* triclinic C<sub>6</sub>H<sub>5</sub>N<sub>2</sub>Cl (space group P-1): r²SCAN+rVV10 C<sub>24</sub> 0.7 GPa, C<sub>25</sub> -0.5 GPa, C<sub>26</sub> -0.7 GPa, C<sub>34</sub> 4.9 GPa, C<sub>35</sub> 3.1 GPa, C<sub>36</sub> 0.6 GPa
* monoclinic Sr<sub>2</sub>CaSn<sub>6</sub> (space group C2/m): r2SCAN C<sub>44</sub> 17.5 GPa, C<sub>55</sub> 9.8 GPa, C<sub>66</sub> 13.3 GPa, C<sub>15</sub> -3.4 GPa, C<sub>25</sub> 3.9 GPa, C<sub>35</sub> 8.1 GPa
* orthorhombic Ca<sub>2</sub>ZnN (space group Cmcm): r2SCAN C<sub>11</sub> 106 GPa, C<sub>12</sub> 25.5 GPa, C<sub>13</sub> 23.8 GPa, C<sub>22</sub> 55.9 GPa, C<sub>23</sub> 31.9 GPa, C<sub>33</sub> 119 GPa
* monoclinic V<sub>5</sub>W<sub>2</sub>Mo<sub>4</sub> (space group C2/m): r2SCAN C<sub>44</sub> 65.2 GPa, C<sub>55</sub> 69.8 GPa, C<sub>66</sub> 61.6 GPa, C<sub>15</sub> -24.7 GPa, C<sub>25</sub> -1.2 GPa, C<sub>35</sub> 24.4 GPa
* tetragonal NbGa (space group I4<sub>1</sub>/amd): r2SCAN C<sub>11</sub> 256 GPa, C<sub>12</sub> 140 GPa, C<sub>13</sub> 103 GPa, C<sub>33</sub> 303 GPa, C<sub>44</sub> 51.4 GPa, C<sub>66</sub> 170 GPa
* monoclinic TlV<sub>2</sub>Cl<sub>8</sub> (space group C2/m): r²SCAN+U+rVV10 C<sub>44</sub> 3.6 GPa, C<sub>55</sub> 6.8 GPa, C<sub>66</sub> 5.0 GPa, C<sub>15</sub> -1.8 GPa, C<sub>25</sub> -2.2 GPa, C<sub>35</sub> 1.9 GPa
* monoclinic Ni<sub>3</sub>AlSi (space group C2/m): r2SCAN C<sub>11</sub> 335 GPa, C<sub>12</sub> 128 GPa, C<sub>13</sub> 132 GPa, C<sub>22</sub> 338 GPa, C<sub>23</sub> 154 GPa, C<sub>33</sub> 308 GPa
* trigonal ordered Sr<sub>0.5</sub>Ca<sub>0.5</sub>Si<sub>2</sub> (space group P-3m1): r2SCAN C<sub>11</sub> 143 GPa, C<sub>12</sub> 52.3 GPa, C<sub>13</sub> 32.5 GPa, C<sub>33</sub> 75.5 GPa, C<sub>44</sub> 44.9 GPa, C<sub>14</sub> -21.8 GPa